With r²SCAN, we obtain for SrCuMnS3 in P21/m a nearest-neighbour Cu–S distance of 2.27 Å, a nearest-neighbour Mn–S distance of 2.49 Å and a nearest-neighbour Sr–S distance of 2.99 Å.
With r²SCAN, we obtain for YCrS3 in Pnma a compression modulus of 92 GPa.